[B2GP-PLYP-D3(BJ)//ωB97X-D3(BJ)] F-loss channel forming MoCl⁻ in DEA to gaseous MoFCl (remark: not checked against measurements; a ground state's spin is unsure): reaction threshold energy from thermochemistry at 0 K = 4.02 eV
[r2SCAN+rVV10] AlHMe2 adsorbed on Ir(111), with a quarter layer of O in fcc hollows (2×2), coverage 0.98 per nm², reacted: split into AlCH3 (on Ir and O), H (on Ir) and CH3 (on O), 1 Al-H and 1 Al-C bonds opened: shortest Al-Ir bond length between adsorbate and surface = 2.50 Å, shortest Al-O bond length between adsorbate and surface = 1.80 Å, shortest H-Ir bond length between adsorbate and surface = 1.62 Å, shortest C-O bond length between adsorbate and surface = 1.42 Å
[rev-vdW-DF2] Ru(0001) with adsorbed CH3C(O)NC (remark: this method missed its lab check): formation energy w.r.t. CH4(g) + NH3(g) + H2O(g) + H2(g) = 2.95 eV
[DFT (LDA)] Al-doped, O-deficient tetragonal ZrO2 (P42/nmc) with Al on 6.25% of cation sites and compensating vacancies on 1.56% of O sites, clamped to the polar phase's (111) plane at +2% biaxial strain, in its own lowest orientation, one quasi-random Zr30Al2O63 cell (remark: the same calculation in r2SCAN+rVV10 missed its lab check; the polar phase is strongly distorted; the tetragonal cell is distorted, and is tetragonal only on average): total energy relative to the ferroelectric orthorhombic (Pca2_1) film = -3.6 meV per formula unit
[PBEsol (partly with r2SCAN force constants) + T-matrix and Boltzmann transport] aluminum antimonide (AlSb), Ge-on-Al substitution (Ge_Al), charge +1, no free-carrier scattering, 1e20 defects/cm³ (remark: the same calculation in r2SCAN missed its lab check on dopants that give free carriers; the defect's scattering is probably a little low): κ_lat at 300 K with the defect modeled as a pure force-constant perturbation = 35.6 W/m-K
[transition-state theory on optB88-vdW//r2SCAN+rVV10] Cu (111), bare, reaction HfCp(NMe2)3 → C11H22HfN3* + H* (by C-H scission; HfCp(NMe2)3 = (cyclopentadienyl)tris(dimethylamido)hafnium) at a full inhibitor layer of CF3COOH (bound by CF3COOH → C2O2F3* + ½ H2; 6.1 per nm²), less one molecule per cell,, 1.48 nm² cell, gas at 10 Pa (remark: not checked against measurements; an unconfirmed saddle; the adsorbed precursor is ionized, so this holds only at about one per cell; the inhibitors move aside, over an unknown barrier; with estimated vibrations): Ea(from adsorbed state, 250 °C) in the Arrhenius rate law = 0.79 eV, log10 of the surface reaction rate constant relative to the adsorbed state, k in s⁻¹, T = 250 °C = 5.1
[HSE06 ΔSCF on r2SCAN geometries] amorphous InGaZnO4 (cooled at 3 K/ps), Ga atom (neighbours O at 1.81, 1.83, 1.87 and 1.88 Å; nearest metal Zn at 3.01 Å), defect-free, quenched sample 1 (remark: not checked against measurements; a learned potential made the glass): Ga 2p core-level shift (CLS) from the mean Ga binding energy in the pristine film = -0.29 eV
[PBEsol with a finer k-mesh on r2SCAN+rVV10 geometries] zero-bias MIM junction of FE Hf0.5Zr0.5O2(001) (Pca2_1) with W(111) on both sides, 8 cation planes thick, ordered alloy, bcc W strained to fit the film, abrupt single-domain model, polarization counted from cubic fluorite (remark: the same calculation in r2SCAN+rVV10 missed its lab check; the electrode is strained by up to 6.7%; includes any change in the interface's bonding): n-type SBH difference between polarization states (away from minus toward the electrode) = -0.57 eV
[hybrid DFT (HSE06)] calcium-doped wurtzite ZnO (41.7% of cation sites), stress-free, one quasi-random Zn28Ca20O48 cell (remark: this method missed its lab check): computed energy gap (counting any defect levels) = 3.42 eV
[scalar-relativistic r2SCAN] free pair of neutral nickel and krypton atoms, lowest electronic state found, spin-unrestricted: expectation value of the total spin-squared operator S² at r = 1.2 Å = 0.00, expectation value of the total spin-squared operator S² at r = 1.3 Å = 0.00, expectation value of the total spin-squared operator S² at r = 1.4 Å = 0.00, expectation value of the total spin-squared operator S² at r = 1.5 Å = 0.00, expectation value of the total spin-squared operator S² at r = 1.6 Å = 0.00, expectation value of the total spin-squared operator S² at r = 1.8 Å = 0.00
[r2SCAN+rVV10] 2L WSSe (SWSe–SeWS, AbA BcB stacking), sites lettered from the bottom, anions in capitals, in an applied vertical field D/ε0, positive upward, atoms held fixed (remark: not checked against measurements): out-of-plane electronic polarizability per unit area divided by ε_0 (slope of potential step vs. field) = 10.61 Å
[r2SCAN+rVV10] tetragonal ZrO2 in P42/nmc with Si at 6.25% of the cation sites and uncompensated O vacancies at 3.12% of the O sites, stress-free, one quasi-random Zr30Si2O62 cell (remark: not checked against measurements): bulk modulus (Voigt–Reuss–Hill average) = 184 GPa, polycrystalline shear modulus in the Hill approximation = 53 GPa
[DFT (PBEsol)] hexagonal zirconium boride (ZrB2) (P6/mmm), AlB2-type structure, in shear on (10-10) along [0001], other stresses relaxed: true shear stress at a shear strain of 1.4% = 3.73 GPa, true shear stress at a shear strain of 3.5% = 9.28 GPa, true shear stress at a shear strain of 7% = 18.2 GPa, true shear stress at a shear strain of 10.5% = 26.6 GPa, true shear stress at a shear strain of 14% = 34.2 GPa, true shear stress at a shear strain of 17.5% = 40.7 GPa
[rev-vdW-DF2] orthorhombic hafnium phosphide (Hf3P2) (Pnma): maximum phonon frequency without non-analytical term correction (NAC) = 366 cm-1, E_ZPE = 0.037 eV per atom, vibrational contribution to the molar entropy at 298 K, per mole of formula units = 155.1 J/(mol K)
[HSE06-D3(BJ)//r2SCAN+rVV10] amorphous HfO2 with an OH coverage of 6.7 nm⁻², etch step *Hf + *OH + HF(g) + H2O(g) → *Hf-F + H2O(g) + H2O(g) (HF turning OH into H2O, with H2O as the proton's relay), 1.19 nm² cell (remark: not checked against measurements; a better way to the gas may need less; one patch of a glass that a learned potential made; the barrier may be largely the molecule's release from another site): overall barrier including desorption (largest rise from any state to a later one) = 1.08 eV
[ωB97X-D3(BJ)] gaseous Ir(acac)(CO)2, acac: acetylacetonate: electric dipole magnitude = 4.24 D